Computed values

formula	space group	case	method	remark	result
FeVMoO7	Cc	-	GGA-PBE	-	enthalpy of formation -1.9 eV per atom
UFeSi2 (uranium iron silicide)	P2_1/m, No. 11	species: ice, start: crystal	GGA-PBE	the crystal is unstable	energy liberated by reaction with solid H2O 2.43 eV per molecule
Pb2BrClF2	P4mm, No. 99	-	r²SCAN	-	mass density 7.29 g/cm3; E_hull (compound itself excluded from the hull) 3 meV atom⁻¹; cohesive energy per atom 3.62 eV per atom
Co2H	Pnnm	-	GGA-PBE	-	mass density 8.34 g/cm3; E_hull (compound itself excluded from the hull) 19 meV atom⁻¹; cohesive energy per atom 4.08 eV per atom; total DOS at the Fermi energy 0.64 per eV per atom
Na2Mg(CO3)2	R-3, No. 148	-	HSE	-	enthalpy of formation -1.9 eV per atom
LiAg3Ti2O6 (lithium silver titanium oxide)	C2/m, No. 12	-	r²SCAN	-	enthalpy of formation -2.1 eV per atom
Ti2Ta2AlC3 (titanium tantalum aluminum carbide)	P6_3/mmc, No. 194	-	r²SCAN	-	magnetic moment per atom 0.0 μB per atom
ZrTiAs (zirconium titanium arsenide)	Pnma, No. 62	-	GGA-PBEsol	-	enthalpy of formation -1.1 eV per atom